Simulation summary

slab model of the orthorhombic Pca21 HfO2 (011) surface (free-standing, 8 cation layers), peroxide-type oxygen adsorption on both sides, 1 O per side per 37 Å² cell, polar c-axis / r2SCAN+rVV10 (remark: not checked against measurements) / ΔE_bulk of the parent phase relative to the m-phase (P21/c): 44.8 meV per cation
slab model of the orthorhombic Pca21 ZrO2 (111) surface (free-standing, 5 cation layers), c as the polar axis, uptake of 3 NH3 per surface in a 46 Å² cell / one-shot HSE06 on r2SCAN+rVV10 orbitals and geometries (remark: not checked against measurements) / ΔE_bulk of the parent phase relative to the m-phase (P21/c): 62.4 meV per cation